Simulation summary

crystal & symmetry & case & method & remark & ΔE$_{sub}$ [eV] \\
\hline
Ag2GaSnSe4 & I-4 & Mn substituting for Ag (site 1 of 2), 1 in 10 & optB86b-vdW & doubtful: it includes the strain energy of another functional's geometry & -0.23 \\
In$_{6}$AsSb$_{5}$ & P-1 & S-for-Sb substitution (SSb) (site 3 of 3), on 1 of 10 sublattice sites & r2SCAN+SOC & doubtful: it includes the strain energy of another functional's geometry & -1.08 \\
AlB2-type ZrB$_{2}$ & - & Al-for-B substitution (AlB), on 1 of 16 sublattice sites & MS1 & doubtful: it includes the strain energy of another functional's geometry & 3.29 \\
SrAgCu & I-4m2 & Pt-for-Cu substitution (PtCu), on 1 of 10 sublattice sites & GGA-PBEsol & - & -1.13 \\
rutile VO$_{2}$ & P4$_{2}$/mnm & Pb-for-vanadium substitution (Pb$_\text{V}$), on 1 of 8 sublattice sites & r2SCAN+rVV10 & - & 5.56 \\
Nb$_{4}$InC$_{2}$P & P-6m2 & As-for-P substitution (AsP), on 1 of 4 sublattice sites & r²SCAN & - & 0.72 \\
Au$_{3}$Sn$_{2}$Sb$_{2}$ & C2/m & Pd-for-Au substitution (PdAu) (7-fold site), on 1 of 12 sublattice sites & GGA-PBEsol & - & -0.65 \\
Sn$_{4}$SeTe$_{3}$ & P2/c & As-for-Se substitution (AsSe), on 1 of 4 sublattice sites & MACE-MPA-0 (machine-learned potential) & - & 0.84 \\
Ga3Al4BN8 & Cm & Pb substituting for Ga (site 2 of 2), 1 in 12 & SCAN+rVV10 & doubtful: it includes the strain energy of another functional's geometry & 5.47 \\
Sc$_{4}$RhPdGa$_{2}$ & R-3m & Y-for-Sc substitution (YSc) (next to 4 Ga, 3 Pd and 1 Rh), on 1 of 16 sublattice sites & r2SCAN+SOC & doubtful: it includes the strain energy of another functional's geometry & 0.24 \\
SnGe5Si8 & Imm2 & As substituting for Ge (site 3 of 5), 1 in 10 & PET-MAD-S 1.6 (machine-learned potential) & - & 0.40 \\
L12 CrPt$_{3}$ & Pm-3m & Sn-for-Cr substitution (SnCr), on 1 of 8 sublattice sites & GGA-PBEsol & doubtful & -0.25 \\
Ba$_{3}$HfTi$_{2}$O$_{9}$ & P-3m1 & vanadium-for-Ti substitution, on 1 of 4 sublattice sites & r2SCAN-L & doubtful: it includes the strain energy of another functional's geometry & 2.34 \\
cubic Mg$_{3}$N$_{2}$ & - & Mn-for-Mg substitution (MnMg), on 1 of 24 sublattice sites & PET-OMat-S (machine-learned potential) & - & 1.47 \\
Nb3Si2 & P4/mbm & Ag substituting for Si, 1 in 12 & WC & doubtful: it includes the strain energy of another functional's geometry & 2.30 \\
minium (Pb$_{3}$O$_{4}$) & - & Zr-for-Pb substitution (ZrPb) (6-fold site), on 1 of 12 sublattice sites & SevenNet-l3i5 (machine-learned potential) & - & -6.91 \\